Simulation summary

V2O3(SeO4)2 (C2/c, no. 15), C_{O} center, site 8f at 0.24 0.15 0.28 by r2SCAN with HSE06 band edges (remark: further charges may be stable) => unpaired electrons (charge +4) 0.00, unpaired electrons (charge +2) 0.00, unpaired electrons (charge +1) 1
beta-Ga2O3 (C2/m), F on O's site next to Fe on Ga's site by PBE0 => binding energy (positive if they attract) (F_O(+1) + Fe_Ga(+1) → F_O–Fe_Ga(+2)) -0.31 eV, binding energy (positive if they attract) (F_O(+1) + Fe_Ga(0) → F_O–Fe_Ga(+1)) 0.01 eV, binding energy (positive if they attract) (F_O(+1) + Fe_Ga(-1) → F_O–Fe_Ga(0)) 0.75 eV
HfZr3Ga2 (Fmm2), (111) surface, ending in Zr over Ga, Zr and Hf and, on the other side, ending in Zr over Ga and Hf by r2SCAN => mean surface energy 1.84 J/m², mean tensile surface stress averaged over directions 1.9 N/m
D019 MoCo3(0001) (P63/mmc, no. 194), outermost layer MoCo3, subsurface MoCo3 by r2SCAN => tensile surface stress averaged over directions 1.9 N/m
orthorhombic iron tetraboride(100), outermost layer B, subsurface 2 B by r2SCAN => work function 6.09 eV
Zn4SeS3 (P-43m), Zn vacancy, in the growth that favours it most by r2SCAN with HSE06 band edges (remark: further charges may be stable) => formation energy with Fermi level at valence band top (charge +4) 2.67 eV, formation energy with Fermi level at valence band top (charge +3) 1.97 eV, formation energy with Fermi level at valence band top (charge +2) 1.74 eV, formation energy with Fermi level at valence band top (charge +1) 2.53 eV, formation energy with Fermi level at valence band top (charge 0) 2.69 eV, formation energy with Fermi level at valence band top (charge -1) 3.10 eV
BeSnAsP (Cc), (20-1) surface, ending in P over Sn, from the bulk band edges by r2SCAN => electron affinity 4.31 eV
ordered Mg0.5Zn0.5Se (Cm, no. 8) by r2SCAN+rVV10 => nearest neighbours (Zn–Se) 2.45 Å, nearest neighbours (Mg–Se) 2.55 Å
T-yttrium tantalate, Ta_{i} center by r2SCAN with HSE06 band edges (remark: further charges may be stable) => emission width at 300 K (hole capture at charge +3) 0.68 eV
MnHfSe3 (Ama2, no. 40) by r2SCAN+rVV10 => layer electron affinity 4.91 eV, layer thickness between outermost nuclei 6.51 Å, layer spacing in the crystal 9.55 Å, shortest contact between layers 3.63 Å
FeNi8(110) (I4/mmm, no. 139), outermost layer 3 Ni, subsurface FeNi2 by r2SCAN => work function 4.78 eV
SrHfSb2 (R-3m), (0001) surface, ending in half a plane of Sr over Sb by r2SCAN+rVV10 => work function 2.02 eV
NbSiAs(001) (P4/nmm, no. 129), outermost layer As, subsurface Nb by r2SCAN => surface energy 0.93 J/m2
YSc3O6 (P21/m), N on O's site, site 2e at 0.92 0.25 0.59 by r2SCAN with HSE06 band edges => transition level above valence band (0/-1) 1.86 eV, transition level below conduction band (0/-1) 2.40 eV
Eu2PI(10-11) (R-3m, no. 166), outermost layer Eu, subsurface P by r2SCAN+rVV10 => work function 2.56 eV
α-Ga4GeO8 (C2/m, no. 12), Cr_{Ga} center, site 4i at 0.24 0 0.64 by r2SCAN with HSE06 band edges (remark: further charges may be stable) => zero phonon line (electron capture at charge +1) 2.61 eV, relaxation energy (electron capture at charge +1) 0.84 eV, mean phonon energy (electron capture at charge +1) 82 meV, lower bound on the Huang Rhys factor (electron capture at charge +1) 10.2, classical barrier to nonradiative capture (electron capture at charge +1) 0.95 eV, emission peak if radiative (electron capture at charge +1) 1.78 eV
chalcopyrite silver gallium selenide, V_{Ga} (q = 0) center, Ga-rich by r2SCAN => defect formation energy 3.85 eV
zincblende boron nitride, V_{B}-Mg_{B} pair by HSE06 (remark: Mg_B–v_B(+1) can rearrange into a lower defect; the host may rearrange around Mg_B–v_B(+1); Mg_B–v_B(0) can rearrange into a lower defect; Mg_B–v_B can rearrange into a lower defect) => transition level above valence band (+1/0) 0.16 eV, transition level below conduction band (+1/0) 5.64 eV
ordered Hf0.5Zr0.5O2 (Pc, no. 7), Sc_{Hf}-La_{Zr} pair, an ordered alloy by PBE0 (remark: the host may rearrange around La_Zr–Sc_Hf(+2); the host may rearrange around La_Zr(+1); the host may rearrange around Sc_Hf(+1)) => binding energy (positive if they attract) (La_Zr(+1) + Sc_Hf(+1) → La_Zr–Sc_Hf(+2)) 1.03 eV
Ba3Al2Ge2(013) (Immm, no. 71), outermost layer Ba, subsurface Al by r2SCAN => outer atoms move out from slab middle (Ba) -0.15 Å
MnNi2Al3 (P4/mmm), (100) surface, ending in half a plane of MnNi2 over 3 Al by r2SCAN => moment within spheres of topmost atoms (Mn) 3.92 μB
WRu7(0001) (P-6m2, no. 187), outermost layer WRu3, subsurface 4 Ru by r2SCAN => work function 4.92 eV
MgB9N (R-3m, no. 166), V_{B} center, site 18h at 0.11 0.89 0.54, in the growth that favours it most by r2SCAN with HSE06 band edges => formation energy with Fermi level at valence band top (charge -1) 5.19 eV, formation energy with Fermi level at valence band top (charge -2) 7.25 eV, formation energy with Fermi level at valence band top (charge -3) 10.30 eV
SrS2 (I4/mcm), interstitial H, in the growth that favours it most by r2SCAN with HSE06 band edges => formation energy with Fermi level in mid gap 1.09 eV
C8H6CdClN3O3S (P21, no. 4) by HSE06 => theoretical layer band gap 4.83 eV
α-bismuth oxide (P21/c, no. 14), O vacancy diffusion, ion charge: -2, path: the easiest that leads in all three directions by r2SCAN on a learned potential's paths => migration barrier in all three directions 1.04 eV
rock-salt MnO (Fm-3m) by r2SCAN+U => energy of formation -1.97 eV/atom; vs measured: formation enthalpy -385.22 kJ/mol (manganosite, 298 K, calorimetry)
TlVO(SO4)2 (P212121, no. 19), v_{O} center, site 4a at 0.05 0.59 0.36 by r2SCAN with HSE06 band edges (remark: further charges may be stable) => transition level above valence band (+2/+1) 1.64 eV, transition level below conduction band (+2/+1) 1.08 eV
MgRh2SnO6 (R3), (10-11) surface, ending in half a plane of O over Mg, O and O, from the bulk band edges by HSE06 => electron affinity 2.45 eV
corundum (alumina), Mg_{Al}-F_{O} pair by PBE0 => transition level above valence band (+1/0) 0.67 eV, transition level above valence band (0/-2) 8.35 eV
beta-zinc pyrovanadate(021), outermost layer O, subsurface O, from the bulk band edges by r2SCAN => ionization energy 8.00 eV
KBOF2 (P21/c, no. 14), V_{O} center, site 4e at 0.14 0.24 0.63, in the growth that favours it most by r2SCAN with HSE06 band edges (remark: further charges may be stable) => formation energy with Fermi level in mid gap 1.44 eV